{"compound": "HfTa₃C₄", "space_group": "Pm3̄m", "method": "OFR2", "calculated electronic band gap [eV]": 0.00}